## freestanding ZrO2 membrane with (011) faces and 8 cation layers, derived from the polar oIII polymorph (Pca2_1), polar axis c, bare
r2SCAN+rVV10 results
remark: not checked against measurements; it may have no barrier to the lower form; only metastable
⟨d_bond⟩ in cation layer 1 from the P+ face: 2.083 angstrom
⟨d_bond⟩ in cation layer 2 from the P+ face: 2.150 angstrom
⟨d_bond⟩ in cation layer 3 from the P+ face: 2.123 angstrom
⟨d_bond⟩ in cation layer 4 from the P+ face: 2.121 angstrom
⟨d_bond⟩ in cation layer 5 from the P+ face: 2.129 angstrom
⟨d_bond⟩ in cation layer 6 from the P+ face: 2.140 angstrom